First-principles data

At the r²SCAN level, tetragonal GaMn$_{2}$ZrGe (I4mm, No. 107) shows a shear modulus of 58 GPa and a Young's modulus of 147 GPa.

According to r²SCAN, Hf6FeTe2 (P-62m) has a shear modulus of 69 GPa and a Young's modulus of 176 GPa.

At the r2SCAN+U level, tetragonal TiFeO$_{3}$F (P4$_{1}$, No. 76) shows a shear modulus of 78 GPa and a Young's modulus of 204 GPa.

According to r²SCAN, NaZnAs (P4/nmm) has a shear modulus of 25 GPa and a Young's modulus of 64 GPa.

At the GGA-PBEsol level, tetragonal GaMnIr$_{2}$ (P4/mmm, No. 123) shows a shear modulus of 111 GPa and a Young's modulus of 290 GPa.

At the r²SCAN level, hexagonal CoScGe (P$\bar{6}$2m, No. 189) shows a shear modulus of 70 GPa and a Young's modulus of 175 GPa.

According to r²SCAN, MnCo2As (I-4) has a shear modulus of 56 GPa and a Young's modulus of 149 GPa.

At the r²SCAN level, orthorhombic dicalcium cuprate (Immm, No. 71) shows a shear modulus of 71 GPa and a Young's modulus of 179 GPa.